According to PBEsol, Si: silicon with 2 O and 2 P added, and 2 Si removed, in charge state +1, structure 7f4775 has an energy relative to the starting structure of -2.32 eV.